PBEsol gives the band of the wag of CH2 bonded to C and O (the higher in wavenumber of 2 such; one mode per cell) at the reacting site after the step O-HfCl3* + glycol → O-HfCl2(OCH2CH2OH)* + HCl (earlier: HfCl4 binds at O-H and loses Cl as HCl) on alpha-cristobalite SiO2 (101) surface carrying 4.9 × 10¹⁴ single silanols/cm² (1.6 nm² per periodic cell) (remark: such values missed their lab check in r2SCAN+rVV10; another conformer than in r2SCAN+rVV10; the product may have lower forms) a vibrational frequency in the harmonic approximation of 1365 cm^-1.
PBEsol predicts that the band of the scissor of NH2 bonded to Si (one mode per cell) at the reacting site after the step N-H* + SiMe3(NMe2) → N-SiMe3* + HNMe2 on β-Si3N4(10-10) with 4.5 NH2/nm² and 4.5 NH/nm² (1.3 nm² per periodic cell) (remark: such values missed their lab check in r2SCAN+rVV10; the product may have lower forms) has a vibrational frequency in the harmonic approximation of 1530 cm^-1.